DFT results

According to r²SCAN+rVV10 on r²SCAN geometries, one impact of a neutral 50 eV Ar atom on Si0.5Ge0.5(100)-(2×1):Cl surface with one Cl bonded to each dimer atom (incident at 75° from the normal, on a line that passes 1.85 Å from Cl 1.9 Å above the top and 1.08 Å from Cl 2.0 Å above the top, slab at 0 K, at the moment of the greatest force on the projectile) (remark: not checked against measurements; one trajectory, not a mean) has a potential energy with respect to the substrate at rest and the projectile at infinite separation of 6.88 eV.
According to LAK ΔSCF on r²SCAN geometries, a Zn atom (neighbours O at 1.90, 2.05 and 2.08 Å; H at 1.66 Å; nearest metal Zn at 2.81 Å; 1.66 Å from the defect) at an O vacancy holding one H (charge -1; as H on metal; the missing O was bonded to 1 In, 1 Ga and 1 Zn; nearest metals In at 1.9 Å, Ga at 2.0 Å, Zn at 2.4 Å, In at 2.5 Å and Ga at 3.0 Å) in amorphous InGaZnO_x (In/Ga/Zn molar ratio 3/2/1) (remark: not checked against measurements; a learned potential made the glass; it may ionize in a larger cell; metals trap two of the electrons, and in HSE06 such forms are almost never as stable as charge +1; includes a lasting rearrangement of the glass; without the cell's charged background, about 0.2 eV higher per unit of positive charge) has a ΔBE(Zn 2p) relative to the Zn mean in the defect-free film of 0.43 eV.